cubic AlRu (Pm-3m, cubic), complex formed by two interstitial carbon atoms, CsCl-type host, 108-site supercell, C–C distance 3.64 Å, 1 host neighbour shared, environment of each C 2 Al + 4 Ru | DFT (r2SCAN) (remark: not checked against measurements) | E_b (positive if bound) -0.142 eV
cubic Cu (Fm-3m, cubic), substitutional-interstitial Ni-N pair (Ni on the Cu site), cell with 108 lattice sites, defect–defect distance 3.14 Å, 3 bridging host atoms, N 6-fold coordinated to Cu | DFT (r2SCAN) (remark: not checked against measurements) | E_b (positive if bound) -0.066 eV
cubic Mo (Im-3m, cubic), pair of boron and nitrogen interstitials, 108-atom host supercell | DFT (r2SCAN) (remark: not checked against measurements; the interaction reaches far, so further shells and periodic images may matter) | E_bind for the most energetically favourable geometry found (positive if bound) 0.429 eV
ruthenium metal (P63/mmc, hexagonal), Mo-F complex (substitutional Mo and off-center substitutional F on two Ru sites), supercell of 96 sites, pair distance 3.54 Å, ideal sites 4.27 Å apart, 3 shared host neighbours, F with 3 neighbouring Ru | RPBE on rescaled r2SCAN geometries (remark: the same calculation in r2SCAN missed its lab check on indium's pairs in Cu and Ag; may include binding to the vacancy beside F; the interaction reaches far, so further shells and periodic images may matter) | E_b (positive if bound) -0.103 eV